{"formula": "isolated slab with 6 metal-atom layers built from bulk P42/nmc HfO2 in the (101) orientation", "case": "Miller indices based on a 3.6 × 3.6 × 5.2 Å unit cell, unpassivated, 1 Ba_Hf + 1 V_O per 45 Å² cell, Ba in the surface cation layer", "xc": "LDA on r²SCAN+rVV10 geometries", "remark": "the same calculation in r2SCAN+rVV10 missed its lab check; the doped film is only metastable; includes the doped film's leaving its phase with the dopants in the middle", "segregation energy from the film's middle (negative if favorable) [eV per Ba]": -2.281}